DFT results

At the HSE06 level, a near-interface V_As in a pseudomorphic In0.5Al0.5As/In0.5Ga0.5As(001) heterostructure (3.7 angstroms inside the In0.5Ga0.5As from interface 1, at a site with 2 Ga and 2 In bonds) (remark: one site in one model; a metastable level; this method missed its lab check) shows a transition level above valence band of In0.5Ga0.5As (+3/+2) of 0.00 eV, a transition level below conduction band of In0.5Ga0.5As (+3/+2) of 0.51 eV, a transition level above valence band of In0.5Al0.5As (+3/+2) of 0.22 eV and a transition level below conduction band of In0.5Al0.5As (+3/+2) of 1.11 eV.
According to HSE06, an As dangling bond (backed by one As, one Ga and one In) with added Cl near the interface of Al2O3 on As-terminated In0.5Ga0.5As(001) (1.3 Å into the In0.5Ga0.5As from interface 2, the lower As-terminated (001) face of In0.5Ga0.5As against Al2O3) (remark: one site in one model; a lower structure may be missing; the passivant doesn't stay bonded at the defect; the defect moves or rebonds away from this site; this method missed its lab check) has a transition level above valence band of In0.5Ga0.5As (-1/-2) of 0.51 eV.
At the HSE06 level, Ga vacancy (V_Ga) near the heterojunction of pseudomorphic In0.5Ga0.5As with InP(001) (8.1 Å from the interface 1 plane, in In0.5Ga0.5As, coordinated to 4 As) (remark: one site in one model; one charge is only metastable; the defect moves or rebonds away from this site; a broken-symmetry spin state; this method missed its lab check) shows a transition level above valence band of In0.5Ga0.5As (0/-1) of 0.58 eV, a transition level below conduction band of In0.5Ga0.5As (0/-1) of -0.06 eV, a transition level above valence band of InP (0/-1) of 1.04 eV and a transition level below conduction band of InP (0/-1) of 0.28 eV.